Compound & Space group & Theory & Remark & Result \\
\hline
GeSnO2 & No. 36 & LAK & doubtful: it includes the strain energy of another functional's geometry & formation enthalpy -1.18 eV atom⁻¹ \\
MgZnO2 & No. 6 & GLLB-SC & - & electron effective mass 0.36 m_e \\
hafnium germanate & No. 65 & GW (G0W0 from PBE) & - & calculated minimum direct band gap 3.524 eV \\
SnSiC2 & No. 186 & PBE+D3(BJ) & - & electron effective mass 0.31 m_e \\